DFT results

We ran HSE06 ΔSCF on an O atom (bonded to 1 Si at 1.63 Å, 1 Hf at 2.09 Å and 1 Zr at 2.33 Å; 3.2 Å from the defect's centre; at the interface) at an O vacancy with added H (charge 0; spin moment 1 μB; 0.7 Å into the orthorhombic Hf0.5Zr0.5O2 from the interface) in a stack of Hf0.5Zr0.5O2 (orthorhombic, (100) orientation) on SiO2 (amorphous) (remark: atoms' shifts narrowly missed their lab check; one small model of the interface; the alloy is an ordered stand-in; the mean of any spin-split line) and found that its O 1s core-level shift relative to the same atom in the defect-free structure is -0.15 eV.

When a substitutional zinc impurity at the titanium site (Zn_Ti) in rutile (titanium dioxide) (charge -1, spin 1/2, about Cs symmetry, nucleus: Ti with 6 O at 1.92 to 2.03 Å, 4.52 Å from the atom with the most spin, mean of 2 alike) is calculated with PBEsol on HSE06 geometries (remark: this charge is never the stable one), the ⁴⁷Ti isotropic hyperfine coupling constant is -0.02 MHz, the dipolar hyperfine constant T for ⁴⁷Ti (A∥ = a_iso + 2T) is -0.15 MHz, the ⁴⁷Ti quadrupolar coupling constant is -16.5 MHz and the atomic spin population (Voronoi partitioning) is -0.001 electrons.

When NH3 adsorbed on Rh(111) precovered with 2.5 Me-amd per nm² (1.57 nm² cell, Me-amd: N,N'-dimethylacetamidinate) is calculated with RPBE//rev-vdW-DF2 (remark: the same calculation in rev-vdW-DF2 missed its lab check on clean surfaces), the binding energy to the surface (negative if bound) is -0.05 eV.

When RhF6 adsorbed on Si-terminated MnP-type RhSi(011) (axes b < a < c) precovered with 7.6 CH3 per nm² (1.58 nm² of surface per periodic cell) is calculated with rev-vdW-DF2 (remark: the layer rearranges into a higher form than its reference, and a lower one may exist; the search may have missed a lower arrangement of the layer), the q_ads (Bader) is -2.33 e, the change in work function due to adsorption is 1.49 eV and the upper end of the adsorbate's harmonic vibrational spectrum is 597 cm⁻¹.

We ran RPBE//rev-vdW-DF2 on the decomposition of SiH3CH3* to SiH2CH3* + H* over silicon-terminated C54 TiSi2(111) with additional preadsorbed silicon (8.8 atoms/nm²) (1.36 nm² of surface per periodic cell) (remark: it binds differently on the clean surface; the clean surface's value is doubtful) and found that its transition-state energy relative to that on the clean surface, both referenced to the gas phase is 0.86 eV.

We ran r2SCAN on an O atom (neighbours Ga at 1.85 Å (which has 4 O), Zn at 1.95 Å (4 O), In at 2.23 Å (5 O); 2.53 Å from the defect) at interstitial H (charge -1; as H on metal; nearest metals In at 1.8 Å, Zn at 2.1 Å, Ga at 2.7 Å, Zn at 3.1 Å and Ga at 3.5 Å) in amorphous phase of In-Ga-Zn-O with 3:2:1 cation stoichiometry (remark: such values missed their lab check; a learned potential made the glass; usually not the lowest form at this charge) and found that its electric quadrupole coupling constant C_Q of the O-17 nucleus is 5.64 MHz and its EFG asymmetry parameter η is 0.54.

When a SnS-type SnGeSSe monolayer with Ge and Se on top and Sn and S on the bottom (relaxed from a polar initial structure) is calculated with LDA (remark: not checked against measurements), the VBM energy with the top-side vacuum level set to zero is -4.729 eV and the conduction band minimum relative to the top vacuum level is -3.790 eV.

When the gas-phase ligand exchange Mo(CH2CHCH2)Cp(CO)2 + AlH(CH3)2 → MoHCp(CO)2 + Al(CH2CHCH2)(CH3)2 is calculated with r2SCAN-D4//ωB97X-D3(BJ) (remark: not checked against measurements), the ΔHTS (298 K, singlet, step 1 of 2, vs. separated reactants) is 57.6 kJ mol⁻¹.

When the gas-phase ligand exchange Ir(acac)(cod) + TiCl4 → Ir(cod)Cl + Ti(acac)Cl3 (acac: acetylacetonate, cod: 1,5-cyclooctadiene) is calculated with ωB97X-D3(BJ), the reaction entropy change ΔS at 298 K and a pressure of 1 bar is 34.3 J/(mol K) and the ΣZPE(products) − ΣZPE(reactants) is -2.4 kJ mol⁻¹.

We ran rev-vdW-DF2 on r2SCAN+rVV10 geometries on the reaction Se-Se + HBr → Se-Br + H-Se of one molecule with one Se-Se bond in glassy GeSe2 (at one 2.41 Å bond picked for a low transition state, with the attacked Se bonded to 1 Ge and 1 Se, and the leaving Se to 1 Ge and 1 Se at an angle of 86° to the bond) (remark: not checked against measurements; a learned potential made the glass) and found that its energy of the pre-reaction complex relative to the gas-phase molecule and the bare glass is -0.33 eV.

We ran DD-PBE0 on HSE06 geometries on the yttrium-hydrogen pair (Y_Al–H_i) in wurtzite aluminum nitride in P63mc (Q = 0, S = 1/2, point group ~Cs) (remark: this charge is never the stable one) and found that its total aluminum spin population is 0.06 electrons, its total hydrogen spin population is 0.53 electrons, its total nitrogen spin population is 0.40 electrons and its total yttrium spin population is 0.02 electrons.

When a Ga atom (with a share of the trapped electrons; neighbours O at 1.85, 1.91 and 1.92 Å; nearest metal Ga at 2.37 Å; 1.66 Å from the defect) at an O vacancy holding one H (charge -1; as H on metal; the missing O was bonded to 3 Ga; nearest metals Ga at 1.7 Å, Ga at 1.7 Å, Ga at 1.7 Å, Ga at 3.5 Å and Ga at 3.7 Å) in amorphous phase of In-Ga-Zn-O with 1:4:1 cation stoichiometry is calculated with r2SCAN ΔSCF (remark: not checked against measurements; a learned potential made the glass; metals trap two of the electrons, and in HSE06 such forms are almost never as stable as charge +1; without the cell's charged background, about 0.2 eV higher per unit of positive charge), the core-electron binding energy shift ΔCEBE of Ga 2p from the Ga mean in the defect-free film is -0.60 eV.

When a substitutional chromium impurity at the magnesium site (Cr_Mg) in periclase (magnesium oxide) (charge 0, spin 2, about D4h symmetry, nucleus: O with 1 Cr at 2.07 Å and 5 Mg at 2.12 to 2.13 Å, 2.07 Å from the atom with the most spin, mean of 2 alike) is calculated with DD-PBE0 on HSE06 geometries, the ¹⁷O isotropic hyperfine coupling constant is 1.30 MHz, the ¹⁷O anisotropic hfi parameter (A∥ − a)/2 is 0.70 MHz, the eQV_zz/h at the ¹⁷O nucleus is -1.10 MHz and the atomic spin population (Voronoi partitioning) is 0.033 electrons.

When the gas-phase protonolysis SiCl2(CH3)(N(CH3)2) + HCl → SiCl3N(CH3)2 + CH4 is calculated with transition-state theory with Eckart tunneling on ωB97M-V//ωB97X-D3(BJ) (remark: this method missed its lab check on rates), the log10(k∞/k_coll) at 100 °C is -31.7, the log10(k∞/k_coll) at 200 °C is -26.0, the log10(k∞/k_coll) at 300 °C is -22.3 and the log10(k∞/k_coll) at 400 °C is -19.7.

When F-containing a-Al2O3 after O → 2 F exchange at 3.6 O/nm² (rearranged structure) (simulation cell with a 1.11 nm² cross-section parallel to the surface) is calculated with RPBE//r2SCAN+rVV10 (remark: a rebuilt layer, which a real surface needn't reach; one patch of a glass that a learned potential made), the shift of the vacuum level from the unmodified surface, relative to the potential deep in the slab is -0.24 eV.

When a substitutional arsenic impurity at the zirconium site (As_Zr) in monoclinic zirconia in P21/c (overall spin moment 1 μB when the defect charge is 0, 0 μB when it is -1) is calculated with r2SCAN (remark: one charge is never the lowest (negative U); this method missed its lab check), the (0/-) thermodynamic transition level above the valence band edge is 1.21 eV and the (0/-) thermodynamic transition level below the conduction band edge is 2.95 eV.

We ran RPBE on r2SCAN geometries on vacancy-mediated migration of gallium in Sc-Al compound ScAl in Pm-3m (substitutional on the Al site, paired with V_Al) (remark: the same calculation in r2SCAN missed its lab check; the whole cell distorts, so it may depend on the cell's size; an upper bound) and found that its Q at fixed vacancy concentration is 2.34 eV.

When P at the coincidence interface of Ru(0001) with N-terminated wurtzite AlN(000-1) (one solute atom per 0.76 nm², matched at 4:3 surface cells, rotated by 30°, AlN strained by 0.5% and 0.5%) is calculated with r2SCAN (remark: this method missed its lab check; an idealized interface, with no sites tried inside the AlN), the free-surface minus interface segregation energy per solute atom (Rice-Wang, negative = embrittling), with the solute on the Ru fracture surface is -0.82 eV and the areal change in interface separation energy caused by the solute, solute left on the Ru surface is -0.17 J/m^2.

When an O vacancy with added H near the interface of SiO2 on relaxed Si0.25Ge0.75(001) (0.0 Å into the amorphous SiO2 from interface 1) is calculated with HISS (remark: one site in one model; shallow levels aren't counted), the equilibrium trap charge state with the Fermi level at Ev of Si0.25Ge0.75 is 1 e and the charge state with the lowest formation energy for EF at the CBM of Si0.25Ge0.75 is -1 e.

When a free-standing (001) slab of monoclinic (P21/c) Hf0.5Zr0.5O2 with 6 cation layers (Hf and Zr in alternate planes, 2×1 cell, bare, doped with 1 Ti for Hf per 53 Å² cell, dopants in the outermost cation layer at the face with the lower vacuum level before doping) is calculated with r2SCAN+rVV10 (remark: not checked against measurements; includes a lasting rearrangement of the host; the k-mesh can miss a band edge), the IE at the face with the higher vacuum level in the undoped film is 7.59 eV, the vacuum level minus VBM at the face whose vacuum level was lower before doping is 7.47 eV, the electron affinity of the surface that had the higher vacuum level before doping is 4.26 eV, the χ, face with the lower vacuum level pre-doping is 4.14 eV and the calculated Eg (counting any surface states) is 3.33 eV.

We ran HSE06 on a ruthenium interstitial (Ru_i) in ordered Ga0.75Al0.25P in P-43m (chemically ordered alloy) (remark: a lower state may be missing; this method missed its lab check) and found that its max. stable charge state q is 2 e.

When the transition state in the aqueous cleavage of the Ge-Ge bond of GeH2(GeH3)-GeH3 (a cluster model of germanium) by HF (6 further explicit waters, etchant at 1 mol/L, direct path with no adduct; at this point: Ge-F forms, Ge-Ge breaks and H transfer) is calculated with B3LYP-D4/C-PCM, the distance between the central Ge and the leaving Ge is 3.475 Å, the unsigned wavenumber of the imaginary mode is 925 cm⁻¹, the incipient Ge–F bond length is 1.852 Å and the attack angle relative to the bond to the leaving group is 172 degrees.

When a Ga atom (bonded to 5 O; to 4 O without the defect; 2.56 Å from the defect) at interstitial H (charge -1; as a hydroxyl; nearest metals Ga at 2.5 Å, Ga at 2.6 Å, Ga at 3.1 Å, Ga at 3.1 Å and Ga at 3.2 Å) in non-crystalline Ga2O3 is calculated with LAK on r2SCAN geometries (remark: such values missed their lab check; a learned potential made the glass; metals trap two of the electrons; includes a lasting rearrangement of the glass), the ⁷¹Ga quadrupole coupling constant (C_Q) is -16.8 MHz.

When the reaction Ir(cod)(Cp)* + O* → Ir(cyclo[CCHCHCHCH])(cod)* + OH* on Ir(100) (cod: 1,5-cyclooctadiene) is calculated with harmonic transition-state theory on RPBE//rev-vdW-DF2 (remark: a lower minimum lies just before the saddle), the log10(kf/s⁻¹) at 200 °C, per site at unit coverages is 6.9, the log10(kf/s⁻¹) at 300 °C, per site at unit coverages is 7.9 and the log10(kf/s⁻¹) at 400 °C, per site at unit coverages is 8.6.